Computed values

[HSE06 on r²SCAN geometries] amorphous InGaZnO₄ quenched at 270 K/ps, O atom (bonded to 1 In and 3 Zn; 3.90 Å from the defect) at an O vacancy holding one H (charge -1; as H on metal; the missing O was bonded to 2 In and 2 Zn; nearest metals Zn at 1.8 Å, In at 2.1 Å, Zn at 2.1 Å, In at 2.4 Å and Ga at 3.3 Å) (remark: such values missed their lab check; a learned potential made the glass; it may ionize in a larger cell; metals trap two of the electrons, and in HSE06 such forms are almost never as stable as charge +1): quadrupole coupling C_Q of ¹⁷O = 1.32 MHz